Calculated properties

Formula & Space group & System & Theory & Lowest optical phonon at the zone centre (negative if imaginary) [cm⁻¹] \\
\hline
CuPt-ordered Ga$_{2}$PAs & - & +1.5% uniaxial strain along [11-20], other dimensions held & GGA-PBE & 69.31 \\
intermetallic NiCuZn$_{2}$ & #47 & - & r²SCAN & 137.7 \\